Simulation summary

compound  space group  case  theory  remark  result  measured
HfZrGe2As2  P4mm  -  DFT-HSE06  -  theoretical energy band gap 0.00 eV  -
CH6N3O4Re  P-1  at 2 GPa  r2SCAN+D3(BJ)  -  volumetric change -7.526 %  -
FePt6Ni  P4/mmm  +3% biaxial strain in the (001) plane  DFT-PBEsol  -  out-of-plane strain ε⊥ for the (001) orientation -3.744 %  -
BiZnPTe  R-3m  biaxial ε∥ = -1%, (0001) plane  HSE06+D3  -  theoretical minimum direct band gap 1.073 eV  -
Sr2IrPt3In4  P-4m2  -  DFT-r2SCAN  doubtful: the k-mesh, or the interpolation on it, may be too coarse  lattice constant a 4.543 angstrom; c-axis lattice parameter 11.13 angstrom; shortest Sr–X distance (X in the first shell) 3.441 angstrom; longest Sr bond length in the first coordination shell 3.707 angstrom  -
Cd2Mn2SSe3  P1  under uniaxial strain of +2.4% in the [001] direction  PET-OMat-S+D3(BJ) (machine-learned potential)  -  cell volume per atom 25.8 Å³/atom  -
Sr2Zn2GeSn  P-6m2  -  DFT-r2SCAN  -  electronic density of states near the Fermi level (within about 0.2 eV) 0.214 states/eV per atom; arithmetic mean of the Voigt and Reuss shear moduli 35.29 GPa; Hill-averaged Young's modulus 84.55 GPa; c11 116.7 GPa; c12 25.23 GPa; c13 23.84 GPa  -
ScAl2GaN4  Cmmm  -  SevenNet-l3i5 (machine-learned potential)  -  cell volume per atom 9.6 Å³/atom  -
Sc2SiSe  R-3m  under uniaxial strain of +3% in the [11-20] direction  SevenNet-0 (machine-learned potential)  -  cell volume per atom 20.9 Å³/atom  -
AuAgS4  P2/c  +2% biaxial strain in the (001) plane  DFT-HSE06  -  cell volume per atom 22.0 Å³/atom  -
La2Dy2Ge2O  I4/mmm  -  DFT-r2SCAN  -  total magnetic moment per atom 1.44 μB per atom  -
SnCu2SeS2  C2/m  -  DFT-r2SCAN  doubtful: it relaxed to a cell whose proportions differ from the given one's by over 8%  formation energy per atom -0.21 eV atom⁻¹  -
ZrIr7  Fm-3m  -  DFT (LDA)  -  electronic density of states near the Fermi level (within about 0.2 eV) 0.757 states/eV per atom  -
Fe3Ni5  R-3m  -  PET-OMat-S (machine-learned potential)  -  lowest optical phonon frequency at Γ (imaginary shown as negative) 57.14 cm^-1  -
VNbTaO6  P42nm  spins alternating (001) planes  DFT-HSE06  -  total magnetic moment per atom 0.00 μB per atom  -
Cr2O3  Immm  spins up-up-down  DFT-HSE06  -  largest atomic spin magnetic moment 2.427 μB; energy relative to the ferromagnetically initialized state -25.73 meV per Cr atom  Cr2O3 (R-3c): ordered moment 2.76 μB (for Cr, extrapolated to 0 K)
MgMn2NbO6  P1  -  DFT-HSE06  -  arithmetic mean of the Voigt and Reuss shear moduli 65.61 GPa; Hill-averaged Young's modulus 172.4 GPa; largest atomic spin magnetic moment 4.338 μB; νH 0.314; longitudinal acoustic velocity (polycrystalline average) 7.033 km s⁻¹; transverse elastic wave velocity in the polycrystal 3.662 km s⁻¹  -
Hg3Ag  Pmm2  -  LDA (VWN)  -  electronic density of states near the Fermi level (within about 0.2 eV) 0.283 states/eV per atom; Fermi-surface average of vF 10.47 10⁵ m/s  -
Zn4P6N12S  I-43m  -4.5% strain along [111], no Poisson relaxation  DFT-r2SCAN  -  mean nearest-neighbour distance 1.703 angstrom; shortest P–X distance (X in the first shell) 1.606 angstrom; longest P bond length in the first coordination shell 1.620 angstrom  -
GaAlSTeSe  P1  -1.5% biaxial strain in the (100) plane  DFT-r2SCAN  -  theoretical minimum direct band gap 2.369 eV  -
TaWMo2Co12  P-6m2  -  PET-OMat-S (machine-learned potential)  -  c44 110.7 GPa; νH 0.274; longitudinal acoustic velocity (polycrystalline average) 5.954 km s⁻¹; transverse elastic wave velocity in the polycrystal 3.324 km s⁻¹; Debye characteristic temperature from elastic data 486.7 K  -
PbMn2SeTe2  P3m1  -  DFT-PBEsol  not the ground state  cell volume per atom 31.6 Å³/atom  -
Ca8Pd  Fm-3m  -  PET-OMat-S (machine-learned potential)  -  lowest optical phonon frequency at Γ (imaginary shown as negative) 63.39 cm^-1  -
SrSb4O6Br2  I4/mmm  biaxial ε∥ = -1.5%, (001) plane  r2SCAN+D3(BJ)-ATM  -  theoretical energy band gap 0.48 eV  -